Computed values

formula; space group; functional; result; experiment
Ni-Pt-Sn compound NiPtSn2; P-3m1, no. 164; r²SCAN; "density 10.96 g/cm³; energy above competing phases -25 meV/atom"; -
D022 Ga3Ta; -; r²SCAN; "density 10.41 g/cm³; energy above competing phases 5 meV/atom; cohesive energy 4.32 eV/atom; states at Fermi level 0.16 per eV per atom"; -
GaAlI4; I-4; r2SCAN+rVV10; "density 4.07 g/cm³; energy above competing phases 55 meV/atom; cohesive energy 2.66 eV/atom"; -
ScSbO3; Pnma, no. 62; r²SCAN; "density 5.55 g/cm³; energy above competing phases 154 meV/atom; cohesive energy 5.50 eV/atom"; -
ZrGe; Pnma; r²SCAN; "density 7.23 g/cm³; energy above competing phases -27 meV/atom; cohesive energy 5.66 eV/atom; states at Fermi level 0.17 per eV per atom"; -
HgCsSbSe3; P21/c, no. 14; r2SCAN+rVV10; "density 5.87 g/cm³; energy above competing phases -9 meV/atom; cohesive energy 2.73 eV/atom"; -
Hf9Pb4C6 (hafnium lead carbide); P-3m1, no. 164; r2SCAN+rVV10; "density 12.98 g/cm³; energy above competing phases 25 meV/atom; cohesive energy 7.09 eV/atom; states at Fermi level 0.34 per eV per atom"; -
gallium dichloride; Pnna, no. 52; r2SCAN+rVV10; "density 2.96 g/cm³; energy above competing phases 30 meV/atom; cohesive energy 3.11 eV/atom"; density 2.74 g/cm³ (orthorhombic, 298 K)
Sc-Ni-Al compound ScNi4Al8; I4/mmm, no. 139; r²SCAN; "density 4.60 g/cm³; energy above competing phases 8 meV/atom; cohesive energy 4.56 eV/atom; states at Fermi level 0.34 per eV per atom"; -
Sr-La-Y compound SrLa4Y5; P-6m2, no. 187; GGA-PBE; "density 5.04 g/cm³; energy above competing phases 34 meV/atom; cohesive energy 3.92 eV/atom; states at Fermi level 1.54 per eV per atom"; -
LiTh2Te3 (lithium thorium telluride); R-3m, no. 166; r2SCAN+rVV10; "density 7.82 g/cm³; cohesive energy 4.91 eV/atom; states at Fermi level 0.384 per eV per atom"; -
La-Y-Ni compound LaYNi3; Cmc21, no. 36; r²SCAN; "density 7.39 g/cm³; energy above competing phases 32 meV/atom; cohesive energy 4.70 eV/atom; states at Fermi level 0.63 per eV per atom"; -
Sn2PaO4Cl; P4/mmm, no. 123; r²SCAN; "density 7.19 g/cm³; energy above competing phases -1 meV/atom; cohesive energy 5.62 eV/atom"; -
Sr-Ti-Rh compound SrTiRh; P4/nmm, no. 129; r²SCAN; "density 5.00 g/cm³; cohesive energy 4.43 eV/atom; states at Fermi level 0.989 per eV per atom"; -
Al2MgSe2S2; R-3m, no. 166; r2SCAN+rVV10; "density 3.64 g/cm³; energy above competing phases 121 meV/atom; cohesive energy 4.14 eV/atom"; -
Th-Ir-Al compound ThIr2Al3; P6/mmm, no. 191; r²SCAN; "density 10.88 g/cm³; energy above competing phases 96 meV/atom; cohesive energy 6.05 eV/atom; states at Fermi level 0.72 per eV per atom"; -
LaIr2SiAs; P4/nmm; r²SCAN; "density 11.50 g/cm³; cohesive energy 6.11 eV/atom; states at Fermi level 0.434 per eV per atom"; -
Ba-Gd-Pt compound BaGdPt2; Pmmn, no. 59; r²SCAN; "density 10.80 g/cm³; energy above competing phases 53 meV/atom; cohesive energy 5.39 eV/atom; states at Fermi level 0.48 per eV per atom"; -
Cs2Li3InO4; Ccce; r²SCAN; "density 4.80 g/cm³; cohesive energy 3.73 eV/atom"; -
Hf-Ir-Au compound Hf2Ir5Au; P4/mmm, no. 123; r²SCAN; "density 20.18 g/cm³; energy above competing phases 23 meV/atom; cohesive energy 7.25 eV/atom; states at Fermi level 0.48 per eV per atom"; -
Ce2N2Te; P-3m1, no. 164; r2SCAN+rVV10; "density 7.19 g/cm³; energy above competing phases 76 meV/atom; cohesive energy 5.91 eV/atom"; -
Hg2GeO4; C2/c, no. 15; r2SCAN+rVV10; "density 8.71 g/cm³; energy above competing phases 50 meV/atom; cohesive energy 3.44 eV/atom"; -
La-Pr-Mg compound LaPrMg4; F-43m, no. 216; r²SCAN; "density 3.75 g/cm³; energy above competing phases 2 meV/atom; states at Fermi level 0.81 per eV per atom"; -
lithium zinc thiophosphate; I-4, no. 82; r2SCAN+rVV10; "density 2.63 g/cm³; energy above competing phases -2 meV/atom; cohesive energy 3.52 eV/atom"; -